* SnHgCa2 [Fm-3m, #225]: DFT-r2SCAN calculated bandgap energy 0.15 eV
* MnBi12O20 [C2, #5]: r2SCAN+U modulus of rigidity (G) 30.4 GPa, Young's modulus E 77.2 GPa, Poisson ratio (ν) 0.27, calculated density 9.00 g/cm^3, bulk modulus B 55.1 GPa, Ranganathan–Ostoja-Starzewski anisotropy index 0.52
* K3SbCl7 [Cm]: r2SCAN+rVV10 nearest-neighbour bond length d(Sb–Cl) 2.47 Å, nearest-neighbour bond length d(K–Cl) 2.93 Å
* ZnNi3Zr2 [P63/mmc, #194]: DFT-r2SCAN hyperbolic bandwidth 0.00 eV, mean interband ε″ (800–2500 nm) 54
* MnCeGe [P4/nmm, #129]: DFT-r2SCAN electric field gradient Vzz at Mn -0.42 ×10²¹ V/m², quadrupole asymmetry parameter for manganese 0.63, magnitude of the Mn quadrupole coupling constant 3.38 MHz, highest pure quadrupole resonance frequency of manganese 0.952 MHz, electric field gradient Vzz at Ge 2.76 ×10²¹ V/m², quadrupole asymmetry parameter for germanium 0.00
* NiMg2F6 [P42/mnm, #136]: r2SCAN+U volume 10.9 A^3/atom
* CdRh3Zr2 [P-3m1, #164]: DFT-r2SCAN CIELAB lightness L* 73, colour parameter a* 1, CIELAB b* 1, CIELAB chroma C* 2
* PuCe6O12 [R-3, #148]: r2SCAN+U unsigned on-site spin magnetic moment (Ce, w/ SOC) 0.63 μ_B, unsigned on-site spin magnetic moment (Pu, w/ SOC) 3.37 μ_B, total spin magnetic moment with spin-orbit coupling 7.78 μB per formula unit
* LaPt2In [Amm2]: DFT-r2SCAN La-5d N(EF) per eV per La atom 0.25, La-4f N(EF) per eV per La atom 0.036, Pt-5d N(EF) per eV per Pt atom 0.12, In-5s N(EF) per eV per In atom 0.075, In-5p N(EF) per eV per In atom 0.22
* Tb3NTe3 [P21/c, #14]: r2SCAN+rVV10 electron effective mass 1.10 m₀
* ZrGeTeSe3 [Cmc21, #36]: r2SCAN+rVV10 stiffness coefficient c44 22.4 GPa, stiffness coefficient c55 25.7 GPa, stiffness coefficient c66 12.3 GPa
* PbZnP2O7 [P21/c]: DFT-r2SCAN DOS effective mass md* of the conduction band 1.1 m₀, CB effective density of states at 300 K 3e+19 cm^-3, E_CB2 − E_CB1 0.30 eV, effective hole mass 3.7 m₀, valence band DOS mass 6.1 m₀, hole effective density of states (Nv) at 300 K 3.8e+20 cm^-3
* YIn2 [Cmmm]: DFT-r2SCAN bulk elastic modulus 60 GPa
* Ru2ScSi2 [I4/mmm, #139]: DFT-r2SCAN ε1 at 633 nm 5.1, ε2 at 633 nm 15
* MgPd5S [P4/mmm]: DFT-r2SCAN reflectance at 450 nm 53 %, reflectance at 550 nm 58 %, reflectance at 633 nm 65 %, reflectance at 650 nm 67 %
* Ba2Cu(BO3)2 [C2/m]: DFT-r2SCAN band gap pressure coefficient 11.9 meV/GPa, calculated slope of Eg versus the natural logarithm of volume -0.67 eV, calculated direct-gap volume deformation potential aV -0.60 eV, relative change in magnetic moment per unit volumetric strain, (dM/M)/(dV/V) -0.02, bulk modulus B 56.2 GPa